Computed values

* *SiH2Br2 → *SiH2Br + *Br on t-MoSi2(112) (tetragonal phase, Si-terminated): rev-vdW-DF2 (remark: not checked against measurements) reaction energy (each species adsorbed separately) -1.27 eV
* bare Ru(0001) versus amorphous SiO2 with 4.1 OH per nm², initial uptake of dicarbonyl(cyclopentadienyl)(ethyl)ruthenium after the inhibitor acetylacetone (enol) (100 Pa; a layer with a one-molecule gap in each cell wherever it stays), precursor at 10 Pa: transition-state theory on optB88-vdW//r2SCAN+rVV10 (no better than guessing on published processes) (remark: r2SCAN+rVV10 missed its lab check on sticking probabilities; first steps on ideal surfaces, not a film's selectivity; one patch of a glass that a learned potential made; the slab has a lower form; this approach missed its lab check on selectivity; uptake on Ru(0001) may be too high; uptake on SiO2 is rough) log10 of the uptake rate on Ru(0001) over that on SiO2 (150 °C) 1.1, log10 of the uptake rate on Ru(0001) over that on SiO2 (250 °C) 0.5, log10 of the uptake rate on Ru(0001) over that on SiO2 (350 °C) 0.1